DFT results

SrZnAsF [P4/nmm] by HSE06 => V/N 19.4 Å^3/atom
MnCu$_{3}$Te$_{4}$ [P$\bar{4}$3m], neutral Cu-on-Mn antisite (Cu$_{\mathrm{Mn}}$), 32-atom cell by HSE12 (remark: doubtful) => total spin magnetic moment of the cell 5.77 Bohr magnetons
Ag4Al5 [P-1] by MACE-MPA-0 (machine-learned potential) => V/N 16.6 Å^3/atom
Cs2NbSBr5 [I4mm] by PBEsol+DMFT => largest local d moment surviving at long times in the paramagnet 0.000 Bohr magnetons, highest instantaneous on-site magnetic moment of the d electrons 1.593 Bohr magnetons
In$_{2}$Te$_{3}$ [R$\bar{3}$c], (0001) face, 10.0 Å film by GGA-PBEsol => conduction band minimum below the vacuum level 5.30 eV
Al$_{2}$Te$_{3}$ [I4$_{1}$md], substitutional Si impurity at the Al site (Si$_{\mathrm{Al}}$), 1 in 12 by r2SCAN+rVV10 (remark: doubtful: the run may have ended in a false, metastable or unconverged electronic or spin state) => total spin magnetic moment of the cell 0.333 Bohr magnetons, maximum site-projected spin moment 0.063 Bohr magnetons
Sc$_{3}$SeS$_{2}$ [Immm], (100) face, 3.7 Å film by HSE12s => computed bandgap energy 0.00 eV
SrMg2AuGa [I4mm] by LDA => DOS near E$_{F}$ (about ±0.2 eV) 0.638 states/eV per atom